Simulation summary

Crystal, Symmetry, Case, Functional, Remark, Photoluminescence linewidth at 0 K for recombination of a conduction-band electron with the defect in charge state +1 [eV]
monoclinic HfO2, P21/c, "interstitial Au, net spin 0 μB at charge +1 and 1 μB at charge 0", DD-r2SCAN, one charge is never the lowest (negative U); such values missed their lab check, 0.54